formula & symmetry & case & theory & remark & result \\
\hline
Pt8Zr & I4/mmm, no. 139 & - & AM05 & doubtful: it includes the strain energy of another functional's geometry & energy of formation -0.50 eV per atom \\
ZnCN2 & R-3m, no. 166 & - & mBEEF & doubtful & hole mass (harmonic mean over directions) 0.890 m_e \\
AuPtScMg & F-43m, no. 216 & constrained to the MgScPtCu lattice & HSE & - & theoretical band gap 0.00 eV \\
TiMoS4 & Pm & - & PBEsol+DMFT & - & largest lasting moment of a d shell in the paramagnet 0.261 μB; largest instantaneous moment of a d shell 1.760 μB; mass enhancement of the quasiparticles 1.146 \\
ZnAg2SiSSe3 & Cm, no. 8 & biaxially strained by -1.6% in the (100) plane & GGA-PBEsol & - & lowest optical phonon at the zone centre (negative if imaginary) 36.42 cm⁻¹ \\
Al2B4N5As & R3, no. 146 & - & GGA-PBEsol & - & elastic Debye temperature 898.2 K \\
Pb2AcKSe4 & I4/mmm, no. 139 & - & GGA-PBEsol & - & mean electron mass 0.15 electron masses \\
InNa3I3Cl3 & P1, no. 1 & - & HSE & - & theoretical band gap 2.69 eV \\